the transition state of the gas-phase protolysis MoO2Cl2 + CH3CH2OH → MoO2(CH3CH2O)Cl + HCl, singlet path by ωB97X-D3(BJ) → interatomic distance R(Mo-Cl) of the cleaving bond 2.77 Å, Mayer bond order for the Mo-Cl bond being cleaved 0.43, interatomic distance R(H-O) of the cleaving bond 1.30 Å, Mayer bond order for the H-O bond being cleaved 0.30, forming Mo–O bond length 1.97 Å, Mayer bond order of the developing molybdenum–oxygen bond 0.65
gas-phase protonolysis TS for MoOCl2F2 + HF → MoOClF3 + HCl, singlet pathway by ωB97X-D3(BJ) → interatomic distance R(Mo-Cl) of the cleaving bond 2.63 Å, Mayer bond order for the Mo-Cl bond being cleaved 0.60, interatomic distance R(H-F) of the cleaving bond 1.14 Å, Mayer bond order for the H-F bond being cleaved 0.47, forming Mo–F bond length 2.11 Å, Mayer bond order of the developing molybdenum–fluorine bond 0.42